First-principles data

low-density a-InGaZnO4 model with ρ = 5.24 g·cm⁻³, O atom (bonded to 3 In; 3.95 Å from the defect) at interstitial H (charge +1; as a hydroxyl; nearest metals Zn at 2.5 Å, In at 2.7 Å, Ga at 3.2 Å, Ga at 3.4 Å and Zn at 3.5 Å) | HSE06 on r2SCAN geometries (remark: such values missed their lab check; a learned potential made the glass) | electric quadrupole coupling constant C_Q of the O-17 nucleus 4.96 MHz